First-principles data

Formula; Space group; Functional; Reflectance at 450 nm [%]; Reflectance at 550 nm [%]; Reflectance at 633 nm [%]; Reflectance at 650 nm [%]
ordered Hf0.5Zr0.5Ni3; P63/mmc; r2SCAN; 65; 61; 60; 61